DFT results

r2SCAN+rVV10 predicts that AuInSe2 (No. 84) (remark: without LO-TO splitting) has a top optical phonon of 241 cm⁻¹.
r2SCAN+U predicts that Ba2IrNiO6 (No. 225) (remark: without LO-TO splitting) has a top optical phonon of 730 cm⁻¹.
r2SCAN+rVV10 gives C4H4CdN10 (No. 60) (remark: without LO-TO splitting) a top optical phonon of 3595 cm⁻¹.
r2SCAN predicts that CsHO (No. 62) (remark: without LO-TO splitting) has a top optical phonon of 3630 cm⁻¹.
r2SCAN predicts that CuLuS2 (No. 156) (remark: without LO-TO splitting) has a top optical phonon of 347 cm⁻¹.
r2SCAN gives Ga3PSe3 (Pmn21) (remark: without LO-TO splitting) a top optical phonon of 384 cm⁻¹.
r2SCAN+rVV10 gives AgGaTe3Zn (No. 8) (remark: without LO-TO splitting) a top optical phonon of 222 cm⁻¹.
r2SCAN+U predicts that MnO6Ti2Zn (No. 146) (remark: without LO-TO splitting) has a top optical phonon of 691 cm⁻¹.